When Al5O6(AsO4) in P1 (species: O2) is calculated with DFT (r2SCAN), the energy to give off O2 is 3.10 eV per molecule and the mass that the first step gives off as O2 is 4.3 %.